With r2SCAN meta-GGA, we obtain for orthorhombic CeOF2 in Pnma a volume per atom of 13.6 A^3/atom. Calculations on orthorhombic KHgIn in Pnma with r2SCAN meta-GGA yield a volume per atom of 30.7 A^3/atom. Calculations on tetragonal BaCaFe2O5 in P4/m with r2SCAN meta-GGA yield a volume per atom of 13.4 A^3/atom. With r2SCAN meta-GGA, we obtain for tetragonal CsCdSb in P4/nmm a volume per atom of 37.1 A^3/atom.